Computed values

At the r2SCAN level, Sn2Zn2La (#139) shows a real permittivity ε′ at 633 nm of -0.33 and an absorptive part ε_2 of the complex permittivity for 633 nm light of 21.
At the r2SCAN level, CrAu2FeS4 (#164) shows an avg. Bader vol. (Fe) of 9.4 Å3, an avg. Bader vol. (Au) of 24.1 Å3, an avg. Bader vol. (Cr) of 9.2 Å3 and an avg. Bader vol. (S) of 19.4 Å3.
At the r2SCAN level, anti-B-sesquioxide-type Mg3N2 shows a hole effective mass m_h* at 20° to the [10−1] axis of 0.67 mₑ, a hole mass along the b-axis of 1.6 mₑ and a hole effective mass m_h* at 8° to the [101] axis of 7.3 mₑ.
According to r2SCAN, Ca2PO3N (#62) has an avg. Bader vol. (Ca) of 11.9 Å3, an avg. Bader vol. (P) of 3.0 Å3, an avg. Bader vol. (O) of 14.1 Å3 and an avg. Bader vol. (N) of 17.1 Å3.
At the r2SCAN level, BiSc8S4 (I4/m) shows a reflectance (λ = 450 nm) of 37 %, a reflectance (λ = 550 nm) of 46 %, a reflectance (λ = 633 nm) of 52 % and a reflectance (λ = 650 nm) of 52 %.
At the r2SCAN level, ZnAu4Pd3 (#12) shows a D(E_F) with spin-orbit interaction of 0.37 per eV per atom.
According to r2SCAN, Sr2Ir4Ge3As (P-4m2) has an avg. Bader vol. (Sr) of 16.9 Å3, an avg. Bader vol. (Ir) of 22.8 Å3, an avg. Bader vol. (Ge) of 15.5 Å3 and an avg. Bader vol. (As) of 16.9 Å3.
At the r2SCAN level, Na4InSbO6 (C2) shows a C11 of 205 GPa, a C12 of 66.6 GPa, a C13 of 32.7 GPa, a C22 of 208 GPa, a C23 of 29.3 GPa and a C33 of 154 GPa.
According to r²SCAN+rVV10, BiAuBa (#187) has a C11 of 101 GPa, a C12 of 54.8 GPa, a C13 of 17.7 GPa, a C33 of 65.2 GPa and a C44 of 18.9 GPa.
According to r2SCAN, SnY3S2 (#71) has an imaginary part of the interband dielectric function at 0.5 eV of 13, an imaginary part of the interband dielectric function at 0.75 eV of 9.0, an imaginary part of the interband dielectric function at 1 eV of 8.6, an imaginary part of the interband dielectric function at 1.25 eV of 6.9, an imaginary part of the interband dielectric function at 1.5 eV of 7.7 and an imaginary part of the interband dielectric function at 2 eV of 8.6.
According to r2SCAN, Sc7GeS5 (#63) has a shear modulus of 54.6 GPa, an elastic modulus (E) of 139 GPa, a negative ratio of transverse to axial strain of 0.27, a ρ of 3.77 g/cm3, a hydrostatic bulk modulus of 99.9 GPa and a universal elastic anisotropy index of 0.30.
According to r²SCAN+rVV10, K3BrCl2 (#164) has a shortest K–Cl distance of 3.13 Å and a shortest K–Br distance of 3.24 Å.